Calculated properties

ordered LiBa0.5Sr0.5P (C2/m, monoclinic) was studied in SevenNet-0 (machine-learned potential), where its volume equals 24.0 Å³ per atom.